First-principles data

Q: What does r2SCAN meta-GGA give for an Na-atom interstitial in amorphous SiCN:H film material with hydrogen concentration of 39 at.% (charge state q = 0, arithmetic mean over cells) (remark: not checked against measurements; the glass is a bond-switching model; charge or spin leaves the guest in some cells)?
A: The barrier to diffuse 10 Å from its lowest-energy site is 0.89 eV.

Q: What does HSE06 on r²SCAN geometries give for a Zn atom (bonded to 4 O; 2.48 Å from the defect) at interstitial H (charge -1; as a hydroxyl; nearest metals Zn at 2.4 Å, Zn at 2.5 Å, In at 2.6 Å, In at 2.8 Å and In at 3.0 Å) in a-InGaZnO (In:Ga:Zn = 2:1:1) (remark: such values missed their lab check; a learned potential made the glass; metals trap two of the electrons, and in HSE06 such forms are almost never as stable as charge +1; the sign means little, as η is near 1)?
A: The C_Q (e²qQ/h) of ⁶⁷Zn is -16.0 MHz.

Q: What does r²SCAN+rVV10 give for a free-standing Hf0.5Zr0.5O2 slab (parent phase: polar orthorhombic Pca21, orientation: (111), cation layers: 5) ([001] polar axis, Hf and Zr on alternating atomic planes, HF adsorbed on both surfaces at 1 per 45 Å² each) (remark: not checked against measurements)?
A: The mean bond length of F bound to 1 cation (at the polarization's negative face) is 1.96 Å, the mean Bader charge of F bound to 1 cation (at the polarization's negative face) is -0.72 e, the mean bond distance from O to its 2 nearest-neighbor cations at the surface the polarization points away from is 1.99 Å, the mean QTAIM charge of O coordinated by 2 cations at the negative-polarization surface is -1.25 e, the mean bond distance from O to its 3 nearest-neighbor cations at the surface the polarization points away from is 2.13 Å and the mean QTAIM charge of O coordinated by 3 cations at the negative-polarization surface is -1.32 e.

Q: What does unimolecular rate theory on CCSD(T)//PBE0-D3(BJ) give for gaseous NbCl4 (10 Pa partial pressure, N2 buffer gas at 100 Pa) (remark: the same calculation in ωB97M-V missed its lab check on main-group rates)?
A: The log10 of an upper bound on the total one-step unimolecular decomposition rate in s⁻¹ at 100 °C is -37.8, the log10 of an upper bound on the total one-step unimolecular decomposition rate in s⁻¹ at 200 °C is -26.4, the log10 of an upper bound on the total one-step unimolecular decomposition rate in s⁻¹ at 300 °C is -19.1 and the log10 of an upper bound on the total one-step unimolecular decomposition rate in s⁻¹ at 400 °C is -14.2.

Q: What does PBEsol ΔSCF on r²SCAN+rVV10 geometries give for a surface Zn atom (bonded to 3 O, and to N of the adsorbate; 1.5 Å below the adsorbate-free surface's top heavy atom) beside intact adsorbed ZrCp(NMe2)3 on bare amorphous InGaZnO4 (coverage 0.86 per nm²) (remark: its lab check passed, but had no case like this; one small patch, and a learned potential made the glass; at best metastable, as a reacted form is lower)?
A: The ΔBE(Zn 2p3/2) vs. the substrate peak is 0.00 eV.

Q: What does LAK + Landauer transport give for the Cl-decorated 52.2° Σ75 (3 -4 0)/(2 -11 10) asymmetric GB of CsCl-structured NiAl (lowest-energy decoration found, 3.25 solute atoms per nm²) (remark: the same calculation in r2SCAN missed its lab check on pure metals' clean boundaries; the solute changed the boundary's structure; a lower structure may exist; may not be converged)?
A: The solute contribution to the specific grain boundary resistance is 0.392 fΩ m², the AR is 1.17 fΩ m², the mean probability of electron backscattering into the (3 -4 0) grain for incidence from that grain is 54.4 %, the mean probability of electron backscattering into the (2 -11 10) grain for incidence from that grain is 54.9 % and the Landauer conductance per unit area is 0.4670 ×10¹⁵ S/m².

Q: What does transition-state theory on HSE06-D3(BJ)//r²SCAN+rVV10 give for the reaction Ru(C6H6)(chd) → Ru(C6H6)* + chd (Ru(C6H6)(chd) = (benzene)(1,3-cyclohexadiene)ruthenium) on AlN(0001) with 0.75 ML NH2 + 0.25 ML NH3 on the surface Al atoms (10 Pa gas pressure, 1.00 nm² cell) (remark: r2SCAN+rVV10 missed its lab check on sticking probabilities; a lower path may exist; a spin crossing wasn't calculated; the path was followed in a higher electronic state; the polar slab has an unscreened field)?
A: The log₁₀ of the net reaction rate per surface site (s⁻¹) at 150 °C, side reactions ignored is -22.6, the log₁₀ of the net reaction rate per surface site (s⁻¹) at 250 °C, side reactions ignored is -18.1, the log₁₀ of the net reaction rate per surface site (s⁻¹) at 350 °C, side reactions ignored is -15.0 and the log₁₀ of the net reaction rate per surface site (s⁻¹) at 450 °C, side reactions ignored is -12.7.

Q: What does r²SCAN-D4//ωB97X-D3(BJ) give for the gas-phase dissociation HfCl3(OtBu) → HfCl3 + OtBu (remark: not checked against measurements)?
A: The bond dissociation energy at 0 K is 5.36 eV.

Task: estimate the transition-state theory on rev-vdW-DF2//r²SCAN+rVV10 result for the etch step (*O)2SiF2 + CHF3(g) → (*O)SiF3 + *OCHF2 (CHF3 breaking the Si-O back bond) on amorphous SiO2 with 4.1 F per nm² (at the Si that starts bonded to F at 1.56, F at 1.58, O at 1.60 and O at 1.61 Å, whose 1.61 Å bond breaks, 1.45 nm² cell) (remark: r2SCAN+rVV10 missed its lab check on barriers; one patch of a glass that a learned potential made; one site of one small amorphous model; the surface is metastable, as it has a lower form).
Answer: log10(r/s⁻¹) for barrier crossing per vacant site from the gas at 1 Torr and 25 °C -35.6, log10(r/s⁻¹) for barrier crossing per vacant site from the gas at 1 Torr and 250 °C -19.7, log10(r/s⁻¹) for barrier crossing per vacant site from the gas at 1 Torr and 600 °C -11.0, decadic logarithm of the barrier-crossing rate constant in s⁻¹ from the adsorbed state at 25 °C -29.5, decadic logarithm of the barrier-crossing rate constant in s⁻¹ from the adsorbed state at 250 °C -11.9 and decadic logarithm of the barrier-crossing rate constant in s⁻¹ from the adsorbed state at 600 °C -2.5

Q: What does r2SCAN meta-GGA give for a suspended (110)-oriented film, 0.75 nm in thickness, of cubic CoSi2 [Fm-3m] (4 atomic layers thick, top surface covered by an ordered oxygen overlayer at 5 atoms nm⁻²)?
A: The optimized spacing between layers 1 and 2, counted from the top surface is 1.854 Å, the optimized spacing between layers 2 and 3, counted from the top surface is 1.896 Å and the optimized spacing between layers 3 and 4, counted from the top surface is 1.831 Å.

Task: estimate the r²SCAN + Boltzmann transport with a constant relaxation time result for orthorhombic V2B3 [Cmcm] (r²SCAN geometry, c < a < b setting) (remark: this method missed its lab check on Hall coefficients for a constant mean free path; the mean Hall coefficient's sign depends on the scattering that is assumed).
Answer: normal Hall coefficient at 295 K (low field along a, negative for n-type conduction) -0.658 ×10⁻¹⁰ m³/C, ordinary Hall effect (OHE) coefficient in a weak b-axis magnetic field at 295 K (negative for electrons) 0.060 ×10⁻¹⁰ m³/C, 295 K low-field ordinary Hall coefficient (B along c, electrons negative, holes positive) -0.865 ×10⁻¹⁰ m³/C and directional mean of the ordinary Hall coefficient for ωcτ ≪ 1 at 295 K (RH < 0 for electrons) -0.488 ×10⁻¹⁰ m³/C

Task: estimate the rev-vdW-DF2 result for an adlayer of Cp on Si-terminated NbSi2(10-12) (1.53 nm² cell).
Answer: eΦ at an adsorbate coverage of 0.7 per nm² 4.55 eV, average Bader charge per adsorbate at a coverage of 0.7 nm⁻² -0.65 e, eΦ at an adsorbate coverage of 1.3 per nm² 4.23 eV, average Bader charge per adsorbate at a coverage of 1.3 nm⁻² -0.66 e, eΦ at an adsorbate coverage of 2.0 per nm² 4.00 eV and average Bader charge per adsorbate at a coverage of 2.0 nm⁻² -0.64 e

Task: estimate the r²SCAN-D4//ωB97X-D3(BJ) result for the gas-phase ion-pair formation e⁻ + Mo(CO)5(CNMe) → Mo(CO)5⁺ + CNMe⁻ (as loosely held pieces) + e⁻ (CNMe: methyl isocyanide) (remark: not checked against measurements).
Answer: thermodynamic threshold energy at 0 K 10.50 eV

Task: estimate the DFT (PBEsol) result for a single Mo adatom on Cu(111) covered by one pseudomorphic Co layer (remark: not checked against measurements; the added element's arrangement is assumed).
Answer: Ed (hopping, easiest direction) 0.362 eV

Q: What does LAK on r²SCAN geometries give for an O atom (bonded to 2 In, 1 Ga and 1 Zn at 1.88 to 2.43 Å) in a-InGaZnO (In:Ga:Zn = 4:2:3) (defect-free quenched configuration #2) (remark: such values missed their lab check; a learned potential made the glass; the sign means little, as η is near 1)?
A: The ¹⁷O quadrupolar coupling constant C_Q is 1.61 MHz.

Q: What does ωB97X-D3(BJ) give for gaseous Si(SiMe3)Cl3⁺ (doublet, cation of: trichloro(trimethylsilyl)silane)?
A: The Si–Si interatomic distance is 2.620 Å, the center-to-ligand Si-Cl separation is 1.992 Å, the Cl-Si-Cl angle (at the central atom) is 115 degrees and the Cl-Si-Si angle (at the central atom) is 103 degrees.